crystal  symmetry  case  functional  remark  result
the reaction Ru(Me-amd)(CO)2* → Ru(CO)2* + Me-amd* on Ru/Si-terminated CsCl-type RuSi(110)  -  Me-amd: N,N'-dimethylacetamidinate  harmonic transition-state theory on rev-vdW-DF2  this method missed its lab check on barriers; the saddle has no imaginary mode on a rigid slab; the surface itself rearranges  200 °C forward rate constant, log10(k/s⁻¹) 6.9; 300 °C forward rate constant, log10(k/s⁻¹) 8.1; 400 °C forward rate constant, log10(k/s⁻¹) 8.9; log10 of the reverse rate constant in s⁻¹ at 300 °C, per site at unit coverages 8.4
Hf1 O4 Zr1  Pc, monoclinic  vacancy–aluminum defect pair (VO–AlZr), polar orthorhombic phase, Hf and Zr in alternate (001) planes, charge +2, spin 1/2, on the O site with 2 Hf and 2 Zr at a mean 2.19 Å, about C1 symmetry, nucleus: O with 1 Al at 1.95 Å, 1 Hf at 2.34 Å and 1 Zr at 2.51 Å, with the most spin  r²SCAN on HSE06 geometries  in a test radical the isotropic part was over 25% off the all-electron value  isotropic ¹⁷O hyperfine constant A_iso -91.1 MHz; anisotropic ¹⁷O hyperfine coupling constant b (A∥ = a + 2b) -111 MHz
α-Al2O3(0001) slab with a fluorinated surface holding 15.3 F per nm²  -  reaction Al(OH)2* + F* → Al vacancy + AlF(OH)2(g) at a top Al atom (originally bonded to 3 O and 3 F), 1.37 nm² cell  ωB97M-V//r²SCAN+rVV10  not checked against measurements  etch product desorption energy 5.06 eV
free-standing (100) film of 8 cation layers cut from body-centred tetragonal (P42/mnm) GaN  -  indexed on a 5.5 × 5.5 × 3.2 Å cell, bare  r²SCAN+rVV10  not checked against measurements; the k-mesh can miss a band edge  E_vac − E_VBM averaged over both surfaces 5.85 eV; mean electron affinity of the two faces 3.62 eV; calculated band-gap energy (counting any surface states) 2.23 eV
diamond cubic Si  -  silicon–boron defect pair (Si_i–B_Si), charge 0, spin 1/2, about Cs symmetry, nucleus: Si with 4 Si at 2.32 to 2.38 Å, 4.58 Å from the atom with the most spin  HSE  this charge is never the stable one; rough, as it's sensitive to the k-mesh; the isotropic part lacks core polarization  ²⁹Si isotropic hf coupling (Axx + Ayy + Azz)/3 -3.52 MHz; silicon-29 dipolar hyperfine coupling constant (A∥ − A_iso)/2 -2.86 MHz
reaction Mo(PhEt)2* → Mo(cyclo[C(CHCH3)CHCHCHCHCH])(PhEt)* + H* on Mo(110) precovered with 9.1 O per nm²  -  1.75 nm² cell, PhEt: ethylbenzene  optB88-vdW//rev-vdW-DF2  the same calculation in rev-vdW-DF2 missed its lab check on clean surfaces' barriers; includes a transfer of charge that depends on the cell, and is probably overstated  Ea from the adsorbed reactant 1.10 eV
Re  P63/mmc  I2 stacking fault on (0001), under 3% tensile strain along the plane's normal, counting the work against that constant stress  RPBE on r²SCAN geometries  not checked against measurements  fault energy per unit area 170 mJ/m²
amorphous InGaZnO4 cooled from the melt at 270 K/ps  -  O atom (bonded to 1 In, 1 Ga and 1 Zn; to 2 In, 1 Ga and 1 Zn without the defect; 1.81 Å from the defect) at interstitial H (charge -1; as a hydroxyl; nearest metals Ga at 2.4 Å, In at 2.5 Å, Zn at 2.5 Å, In at 2.8 Å and In at 2.8 Å)  LAK on r²SCAN geometries  such values missed their lab check; a learned potential made the glass; metals trap two of the electrons, and in HSE06 such forms are almost never as stable as charge +1; includes a lasting rearrangement of the glass  ¹⁷O quadrupole coupling constant (C_Q) 4.01 MHz
Te_P in free-standing monolayer phosphorene  -  -  rev-vdW-DF2  -  q at EF = E_VBM + Eg/2 0.00 e
clean C54-TiSi2(001) surface  -  reaction Ru(tmm)(CO)3 → Ru(tmm)(CO)2* + CO* (Ru(tmm)(CO)3 = tricarbonyl(trimethylenemethane)ruthenium) at a full inhibitor layer of pyridine (bound by pyridine → C5H4N* + H*; 3.8 per nm²), less one molecule per cell,, 1.57 nm² cell  optB88-vdW//r²SCAN+rVV10  not checked against measurements; the slab has a lower form; the top may be a constrained point on the way into the layer  ETS relative to the separated reactants 1.65 eV; ΔETS = ETS(with inhibitor) − ETS(without inhibitor), best site on each surface 3.83 eV
In-Ga-O in the amorphous phase (In:Ga at. ratio 1:5)  -  O atom (bonded to 3 Ga; 3.38 Å from the defect) at an O vacancy (charge +2; the missing O was bonded to 1 In and 2 Ga; nearest metals Ga at 2.0 Å, In at 2.4 Å, Ga at 2.5 Å, Ga at 3.4 Å and Ga at 3.7 Å)  LAK on r²SCAN geometries  such values missed their lab check; a learned potential made the glass; the structure isn't a minimum in HSE06; includes a lasting rearrangement of the glass  ¹⁷O quadrupole coupling constant (C_Q) 5.36 MHz
Ga-doped In2O3 (Ia-3, 9.5×10²⁰ cm⁻³, 3.12% of In sites substituted)  -  periodic array of neutral dopants, site beside 6 O, at the undoped r2SCAN lattice, site symmetry -3, no spin-orbit coupling  LAK on r²SCAN geometries  not checked against measurements; another form is close in energy, and other methods may prefer it  doping-induced valence band edge shift (aligned at the host cores) 0.015 eV; spectral weight retained by the valence band edge 98 %; Ga contribution to the valence band maximum 0.2 %; change in CBM energy due to doping, with the host atom cores as reference -0.016 eV; unfolded spectral weight of the conduction band minimum 100 %; Ga-projected weight of the conduction-band edge 1.7 %
monoclinic HfO2  -  boron on the hafnium site (BHf), net spin 1 μB at charge 0 and 0 μB at charge -1  HSE  it has rearranged away from the named sites; such energies were too low in their lab check  vertical emission energy for radiative electron capture at charge state 0 3.34 eV
gaseous AlCl2F  -  10 Pa in 100 Pa of N2  unimolecular rate theory on ωB97M-V//PBE0-D3(BJ)  this method missed its lab check on main-group rates  log k upper limit (base 10, k in s⁻¹) for total one-step unimolecular decomposition at 100 °C -54.0; log k upper limit (base 10, k in s⁻¹) for total one-step unimolecular decomposition at 200 °C -39.9; log k upper limit (base 10, k in s⁻¹) for total one-step unimolecular decomposition at 300 °C -30.7; log k upper limit (base 10, k in s⁻¹) for total one-step unimolecular decomposition at 400 °C -24.3
the gas-phase ligand exchange AlH(CH3)2 + SiH2Cl2 → AlH2(CH3) + SiHCl2CH3  -  -  r²SCAN-D4//ωB97X-D3(BJ)  not checked against measurements  activation enthalpy at 298 K relative to the separated reactants on the singlet surface 51.4 kJ mol⁻¹
gas-phase EI fragmentation CHF2CH2 + e⁻ → [C2H3F]⁺ + F + 2e⁻  -  parent molecule: 2,2-difluoroethyl radical  r²SCAN-D4//ωB97X-D3(BJ)  not checked against measurements  thermochemical threshold Eth(0 K) 12.50 eV
OH adsorbed on the Ir(111) surface with 1.9 preadsorbed EtCp ligands per nm²  -  1.61 nm² cell  optB88-vdW//rev-vdW-DF2  the same calculation in rev-vdW-DF2 missed its lab check on clean surfaces  formation energy relative to H2O(g) and H2(g) 0.08 eV
SiH2Cl2 adsorbed on Ge(100)-(2×1) with one OH and one H per dimer, all OH on the same side of the row  -  coverage 0.78 per nm², reacted: split into SiOH2Cl2 (with OH from the surface, unbound) and H (on Ge), 1 Si-H bond opened  r²SCAN+rVV10  not checked against measurements; other products may be lower  energy of reactive adsorption from the gas phase, negative for exothermic adsorption -1.59 eV
Ga-Zn-O in the amorphous phase (Ga:Zn at. ratio 2:1)  -  96 O atoms, defect-free, quenched sample 2  r²SCAN with semicore states  such values missed their lab check; a learned potential made the glass  mean absolute ¹⁷O quadrupolar coupling constant C_Q over all sites 4.78 MHz; ¹⁷O QCC C_Q (mean magnitude over the 76 oxygen atoms coordinated to 3 metal centers) 5.10 MHz; ¹⁷O QCC C_Q (mean magnitude over the 18 oxygen atoms coordinated to 4 metal centers) 3.35 MHz
SiF3-OSi(OH)F2 cluster model of SiO2 at the second transition state of Si–O cleavage by F⁻(aq)  -  3 further explicit waters, etchant at 1 mol/L, associative path; at this point: Si-F forms and H transfer  B3LYP-D4/C-PCM  -  internuclear distance of the scissile Si–O bond to the leaving group 1.722 angstrom; magnitude of the imaginary frequency ν‡ 164 cm⁻¹; interatomic distance r(Si-F) for the developing bond 2.183 angstrom; ∠(forming bond, bond to LG) 85 °
O_S in free-standing monolayer 2H-MoS2 under 2% biaxial tensile strain  -  -  rev-vdW-DF2  a lower bound, as the guest's own compounds aren't counted; not checked against measurements  neutral defect formation energy (Mo-rich, O from O2 gas) -2.44 eV; neutral defect formation energy (S-rich, O from O2 gas) -1.12 eV
cubic Y2O3  Ia-3, cubic  germanium on the yttrium site (GeY), charge +1, on the Y site with 6 O at 2.25 to 2.33 Å, atom: O with 3 Y at 2.16 to 2.18 Å and 1 Ge at 2.79 Å, 2.8 Å from the defect  r²SCAN ΔSCF  such values missed their lab check  O 1s core-level binding energy shift from the defect-free crystal -0.24 eV; O 1s initial-state CLS vs. defect-free bulk -0.20 eV; final-state contribution to the O 1s core-level shift relative to the perfect crystal -0.04 eV
the gas-phase dissociative ionization e⁻ + AlF3(NCMe) → AlF2(NCMe)⁺ + F + 2 e⁻  -  NCMe: acetonitrile  ωB97M-V//ωB97X-D3(BJ)  not checked against measurements  thermochemical threshold Eth(0 K) 12.89 eV
monoclinic HfO2(010) between TiN(001) electrodes with 3.7 more O per nm²  -  Hf atom (bonded to 6 O at 2.06 to 2.19 Å; 2.6 Å from the defect's centre; 2.9 Å into the monoclinic HfO2(010) from the electrode's outer plane) at interstitial H (2.2 Å into the monoclinic HfO2(010) from the electrode's outer plane) in a stack  r²SCAN  one small model of the interface  ground-state QTAIM charge of Hf 2.73 e; occupancy gain of the atom carrying the core hole (states within about ±1 eV of EF) 0.36
single gas-phase pair of neutral S atoms  -  lowest electronic state found, relative to the separate atoms  scalar-relativistic LDA  not checked against measurements  E_int at R = 1.6 Å -3.655 eV; E_int at R = 1.8 Å -5.700 eV
vacancy-compensated Nd-doped Pca2₁ Hf0.5Zr0.5O2, Nd on 18.8% of cation sites and vacancies on 4.69% of O sites  -  stress-free, one quasi-random Hf13Zr13Nd6O61 cell, single domain, axis 1 the long one and 3 along the polarization as counted from fluorite  r²SCAN  not checked against measurements; the polar phase is strongly distorted  e33 -0.17 C/m2; e31 -0.12 C/m2; e32 -0.58 C/m2; e15 0.14 C/m2; e24 0.56 C/m2
clean (010) face of orthorhombic NiSi (Pnma, shortest axis b)  -  surface Si atom (bonded to 4 Ni and Si, and to Si of the adsorbate; 0.1 Å above the adsorbate-free surface's top heavy atom) beside intact adsorbed SiMeCl3, coverage 0.89 per nm²  PBEsol ΔSCF on r²SCAN+rVV10 geometries  its lab check passed, but had no case like this; the thin slab distorts; the surface is metastable, as it has a lower form; at best metastable, as a reacted form is lower  Si 2p3/2 core-level binding energy relative to EF (calibrated against one experimental peak) 99.45 eV; Si 2p3/2 relative binding energy (substrate line set to zero) -0.31 eV
pristine Ru(0001)  -  reaction [S]* + Ru(tmm)(CO)3 → [S]Ru(tmm)(CO)2* + CO (Ru(tmm)(CO)3 = tricarbonyl(trimethylenemethane)ruthenium) at a full inhibitor layer of benzenethiol (bound by PhSH → C6H5* + S* + ½ H2; 1.9 per nm²), 1.57 nm² cell  r²SCAN+rVV10  not checked against measurements  final-state energy with products adsorbed, relative to reactants at infinite separation 0.05 eV; reaction energy from the separated reactants to the separated products 0.22 eV
gas-phase reaction Ti(NiPr2)(OMe)3 → Ti(NHiPr)(OMe)3 + propene  -  -  transition-state theory on r²SCAN-D4//PBE0-D3(BJ)  not checked against measurements  log10(k∞/s⁻¹) at 200 °C -16.8; log10(k∞/s⁻¹) at 300 °C -11.6; log10(k∞/s⁻¹) at 400 °C -7.9
Co  P63/mmc, hexagonal  randomly placed interstitial O atoms, 6.2 per 100 lattice sites, begun with parallel moments  GGA-PBEsol  -  minimum interatomic distance r_min for O-O pairs 2.41 angstrom; minimum O–Co nearest-neighbor distance 1.86 angstrom; minimum interatomic distance r_min for Co-Co pairs 2.24 angstrom
surface-fluorinated monoclinic ZrO2(-111) (F coverage: 18.0 atoms/nm²)  -  ligand transfer F* + GaCl3 → Cl* + GaFCl2, which hands Cl to a top Zr atom (originally bonded to 5 F and 3 O), 1.33 nm² cell  transition-state theory on ωB97M-V//r²SCAN+rVV10  r2SCAN+rVV10 missed its lab check on barriers; a higher saddle may lie on the way; a lower path may exist; other bonds change too; the barrier may be largely the molecule's release from another site; the products lie above the transition state; the starting site has a lower form; the surface is metastable, as it has a lower form  log10 of the gas-surface reaction rate per open site in s⁻¹ at 1 Torr and 150 °C, gas phase as the initial state 3.1; log10 of the gas-surface reaction rate per open site in s⁻¹ at 1 Torr and 250 °C, gas phase as the initial state 2.7; log10 of the gas-surface reaction rate per open site in s⁻¹ at 1 Torr and 350 °C, gas phase as the initial state 2.3; log10(k/s⁻¹) from the adsorbed state at 150 °C 3.8; log10(k/s⁻¹) from the adsorbed state at 250 °C 5.5; log10(k/s⁻¹) from the adsorbed state at 350 °C 6.6
one Y atom on a freestanding ML h-BN membrane with a single B-site vacancy (V_B)  -  where it lands  r²SCAN+rVV10  -  net atomic charge of Y from Bader analysis 1.95 e; Hirshfeld atomic spin moment, Y 0.00 Bohr magnetons; total magnetic moment 0 Bohr magnetons; minimum Y–N separation 2.09 angstrom